{"compound": "bare monoclinic ZrO2(-111)", "system": "C atom (bonded to 2 H and 2 C; one of 2 alike) of intact adsorbed BuSH, coverage 0.75 per nm²", "method": "PBEsol ΔSCF on r2SCAN+rVV10 geometries", "remark": "not checked against measurements; at best metastable, as a reacted form is lower", "core-level C 1s binding-energy shift (relative to C bonded to 2 H and 2 C in gaseous BuSH, the lower in binding energy of 2 such) [eV]": -0.84}
{"compound": "F-covered monoclinic HfO₂(1̄11), 18.3 F atoms/nm²", "system": "reaction Hf(SCH3)3* + F* → Hf vacancy + HfF(SCH3)3(g) at a top Hf atom (originally bonded to 6 F; already out on the surface, 6.3 Å from its lattice site), after surface restructuring, in a cell of 1.31 nm²", "method": "r2SCAN+rVV10", "remark": "not checked against measurements; includes a rearrangement of the surface; the surface has many rebuilt forms, and lower ones may exist; the surface is metastable, as it has a lower form", "desorption energy of the etch product [eV]": 3.64}
{"compound": "cubic AlGa₇As₈", "space_group": "F4̄3m", "system": "point defect Pt_Al, chemically ordered alloy, elemental reservoirs (Δμi = 0 for all species)", "method": "r2SCAN with HSE06 band edges", "remark": "not checked against measurements", "formation energy with Fermi level in mid gap [eV]": 2.28, "most stable charge with Fermi level in mid gap [e]": 0.00}
{"compound": "reaction SiH3N(CH3)2* → N(CH3)2* + SiH3* on Si-terminated CoSi2(111) precovered with 3.4 (EtCp) per nm²", "system": "surface cell area 1.49 nm²", "method": "RPBE//rev-vdW-DF2", "remark": "the layer has a lower arrangement that the search missed", "energy of the transition state relative to the gas-phase reactant [eV]": 2.93}
{"compound": "tetragonal HfSiO₄", "space_group": "I4₁/amd", "system": "B_Si-V_O associate, charge 0, spin 1/2, about Cs symmetry, nucleus: Hf with 8 O at 2.12 to 2.29 Å, 6.58 Å from the atom with the most spin", "method": "DD-PBE0 on HSE06 geometries", "remark": "hardly checked against measurements for such a metal; the orbital term is left out, and may be large; the isotropic part lacks core polarization", "isotropic ¹⁷⁷Hf hyperfine coupling a [MHz]": 17.4, "axial ¹⁷⁷Hf hyperfine coupling b (A∥ = a + 2b) [MHz]": 0.61}
{"compound": "HfO₂(1̄11) (monoclinic, hydroxylated, 2.3 terminal OH nm⁻² + 2.3 bridging OH nm⁻²)", "system": "Si atom (in C3H9Si; bonded to 3 C, and to O of the surface) of reacted SiMe3F (split into C3H9Si (on O) and F (on Hf)), areal coverage of 0.76 per square nanometer", "method": "r2SCAN+rVV10", "remark": "other products may be lower", "shortest bond length Si-C [Å]": 1.85, "longest bond length Si-C [Å]": 1.86, "bond length Si-O (to the surface) [Å]": 1.69, "height above the adsorbate-free surface's top heavy atom [Å]": 1.6}
{"compound": "α-cristobalite SiO2(101) with 4.9 single silanols per nm²", "system": "band of the Si-O stretch of O bonded to Si and Zr (one mode per cell) at the reacting site before the step Zr-O-H* + Hf(NMe2)4 → Zr-O-Hf(NMe2)3* + HNMe2 (earlier: ZrCl4 binds at O-H and loses Cl as HCl, then H2O replaces the grafted group's Cl with OH, releasing HCl (three times)), 1.6 nm² cell", "method": "rev-vdW-DF2", "remark": "not checked against measurements", "infrared intensity (per cell, field normal to the surface) [km/mol]": 330}
{"compound": "short-circuited capacitor of tetragonal P4mm KNbO₃(001) with VN(001) electrodes", "system": "16 cation planes thick, ending in NbO2 below and KO above, rock-salt VN strained to fit the film, started as one domain, polarized toward the top interface, polarity named as it started", "method": "r2SCAN+rVV10", "remark": "not checked against measurements; the film split into two opposed domains, so its polarization and field are only means; carriers spilled into the film in r2SCAN+rVV10, so barriers and fields reflect a pinned band edge, not the interface", "out-of-plane zero-field polarization of the structure in the film's middle [μC/cm²]": -1.4}
{"compound": "3C polytype of SiC (F-43m) with vanadium substituting for 6.25% of the silicon at a dopant density of 3.0×10²¹ cm⁻³", "system": "ordered neutral dopants, r2SCAN lattice parameters of the pristine host, site symmetry -42m, spin-orbit coupling neglected", "method": "LAK on r2SCAN geometries", "remark": "not checked against measurements; another form is close in energy, and other methods may prefer it", "shift on doping of the lowest level into which the valence band edge splits (majority spin) [eV]": -0.251, "spectral weight of the lowest level into which the valence band edge splits (majority spin) [%]": 57, "shift on doping of the second-lowest level into which the valence band edge splits (majority spin) [eV]": -0.200, "spectral weight of the second-lowest level into which the valence band edge splits (majority spin) [%]": 30}
{"compound": "clean (111) surface of aluminum", "system": "N atom (bonded to 2 H and N) of intact adsorbed N2H4, areal coverage of 0.91 per square nanometer", "method": "r2SCAN ΔSCF on r2SCAN+rVV10 geometries", "remark": "its lab check passed, but had no case like this", "core-level N 1s binding energy (from the Fermi level, calibrated to one measured line) [eV]": 400.31}
{"compound": "intermediate of the gas-phase ligand exchange MnCp2 + AlH3 → MnHCp + AlH2Cp", "system": "sextet, with both the old and the new bonds", "method": "ωB97X-D3(BJ)", "Mn-Al distance (additional bond between the two reactants) [Å]": 3.04, "Mn-Al Mayer bond order (additional bond between the two reactants)": 0.21, "total Hirshfeld charge on the first reactant's atoms [e]": 0.17, "net spin population on the first reactant's atoms": 4.91}
{"compound": "rutile SnO₂", "system": "point defect Ni_Sn, spin state with total moment 1 μB for defect charge +1 and 0 μB for defect charge 0", "method": "HISS", "remark": "such values missed their lab check", "relaxation energy (charge +1, from the geometry of charge 0) [eV]": 1.16, "Huang Rhys factor (charge +1, from the geometry of charge 0)": 35, "effective phonon energy (charge +1, along the +1/0 configuration coordinate) [meV]": 28, "relaxation energy (charge 0, from the geometry of charge +1) [eV]": 1.20, "Huang Rhys factor (charge 0, from the geometry of charge +1)": 33, "effective phonon energy (charge 0, along the +1/0 configuration coordinate) [meV]": 32}